Calculated properties

r2SCAN run on amorphous InGaZnO_x (In/Ga/Zn molar ratio 1/2/1), In atom (bonded to 5 O; 3.03 Å from the defect) at interstitial H (charge -1; as H on metal; nearest metals Zn at 1.7 Å, Ga at 1.9 Å, Zn at 2.6 Å, Ga at 2.9 Å and In at 3.0 Å) (remark: not checked against measurements; a learned potential made the glass; usually not the lowest form at this charge; includes a lasting rearrangement of the glass; without the cell's charged background, about 0.2 eV higher per unit of positive charge; with the core hole its sign may differ) finished: In 1s binding energy shift without final-state effects, relative to the In average in the defect-free film = 0.03 eV, defect-induced initial-state shift in the In 1s binding energy of the same atom = 0.09 eV
r2SCAN run on amorphous InGaZnO₄ cooled from the melt at 270 K/ps, In atom (bonded to 6 O; 3.89 Å from the defect) at interstitial H (charge -1; as H on metal; nearest metals Zn at 1.7 Å, In at 1.8 Å, Ga at 2.5 Å, Zn at 3.3 Å and Zn at 3.3 Å) (remark: not checked against measurements; a learned potential made the glass; usually not the lowest form at this charge; without the cell's charged background, about 0.2 eV higher per unit of positive charge; with the core hole its sign may differ) finished: In 1s binding energy shift without final-state effects, relative to the In average in the defect-free film = -0.02 eV, defect-induced initial-state shift in the In 1s binding energy of the same atom = 0.00 eV